Calculated properties

cubic Nb (110)/GaSe (0001) (P6_3/mmc) junction
functional: r²SCAN+rVV10
minimum distance across the interface d_min: 2.55 Å
interface dipole Δ: -0.0592 eV

cubic Ta (100)/orthorhombic Ba3GeO (010) junction
functional: r²SCAN+rVV10
minimum distance across the interface d_min: 1.92 Å
interface dipole Δ: 1.91 eV

Fm-3m Al(110) on Pnnm Bi2O2S(021)
functional: r²SCAN+rVV10
minimum distance across the interface d_min: 1.70 Å
interface dipole Δ: 0.612 eV

monoclinic TaAs2 (20-1)/hexagonal NiSb (0001) junction, lattice match 2
functional: r²SCAN+rVV10
minimum distance across the interface d_min: 2.15 Å
contact potential difference V_CPD: 0.619 eV

cubic Pd (100)/tetragonal Cu2ZnGeSe4 (001) junction
functional: r²SCAN+rVV10
minimum distance across the interface d_min: 2.45 Å
interface dipole Δ: 0.591 eV

cubic Cu (100)/tetragonal NiF2 (100) junction
functional: r²SCAN+rVV10
minimum distance across the interface d_min: 2.06 Å
interface dipole Δ: -1.28 eV

hexagonal NbSi2 (10-10)/tetragonal CuGaSe2 (110) junction
functional: r²SCAN+rVV10
minimum distance across the interface d_min: 2.38 Å
interface dipole Δ: -0.983 eV

hexagonal Co (0001)/trigonal Mg3Sb2 (01-11) junction, lattice match 2
functional: r²SCAN+rVV10
minimum distance across the interface d_min: 2.50 Å
interface dipole Δ: -0.0500 eV

P63/mmc Ta4AlC3(0001) on Cmc21 Bi2GeO5(100)
functional: r²SCAN+rVV10
minimum distance across the interface d_min: 2.04 Å
interface dipole Δ: -0.985 eV

orthorhombic CrB (111)/tetragonal Ba2ZrS4 (001) junction
functional: r²SCAN+rVV10
minimum distance across the interface d_min: 1.93 Å
interface dipole Δ: 2.56 eV

tetragonal Pt3Ge (112)/cubic VFeSb (110) junction
functional: r²SCAN+rVV10
minimum distance across the interface d_min: 2.28 Å
interface dipole Δ: 1.02 eV

Pbcn W2C(010) on Fm-3m Li3Sb(111)
functional: r²SCAN+rVV10
minimum distance across the interface d_min: 2.01 Å

hexagonal MoC (10-10)/hexagonal CaIn2P2 (0001) junction
functional: r²SCAN+rVV10
minimum distance across the interface d_min: 2.23 Å
interface dipole Δ: 0.876 eV

cubic Cu (111)/monoclinic ZnSiO3 (100) junction
functional: r²SCAN+rVV10
minimum distance across the interface d_min: 2.11 Å

cubic Pt (100)/tetragonal Sr3Ti2O7 (001) junction, lattice match 2
functional: r²SCAN+rVV10
minimum distance across the interface d_min: 2.10 Å
interface dipole Δ: 3.52 eV

hexagonal ScAl3C3 (0001)/cubic ZnAl2O4 (111) junction
functional: r²SCAN+rVV10
minimum distance across the interface d_min: 1.90 Å

orthorhombic TiSi (210)/tetragonal Ba2HfS4 (001) junction
functional: r²SCAN+rVV10
minimum distance across the interface d_min: 2.49 Å
interface dipole Δ: 1.32 eV

cubic TaN (100)/cubic InSb (100) junction
functional: r²SCAN+rVV10
minimum distance across the interface d_min: 2.92 Å
interface dipole Δ: -1.09 eV

orthorhombic Ru4Si3 (001)/tetragonal Ba2SnO4 (001) junction
functional: r²SCAN+rVV10
minimum distance across the interface d_min: 1.76 Å
interface dipole Δ: 3.44 eV

cubic Cu (111)/monoclinic Te2O5 (100) junction
functional: r²SCAN+rVV10
minimum distance across the interface d_min: 1.92 Å
interface dipole Δ: -2.01 eV

cubic Au (100)/cubic MgS (100) junction
functional: r²SCAN+rVV10
minimum distance across the interface d_min: 2.73 Å
interface dipole Δ: 0.998 eV

trigonal Ta2C (01-11)/orthorhombic BaTiO3 (010) junction
functional: r²SCAN+rVV10
minimum distance across the interface d_min: 2.06 Å
interface dipole Δ: 0.993 eV

orthorhombic Zr2Se (100)/monoclinic ZrSe3 (001) junction
functional: r²SCAN+rVV10
minimum distance across the interface d_min: 2.60 Å
interface dipole Δ: -0.953 eV

cubic Al (111)/orthorhombic PbO (100) junction
functional: r²SCAN+rVV10
minimum distance across the interface d_min: 3.31 Å
interface dipole Δ: 0.562 eV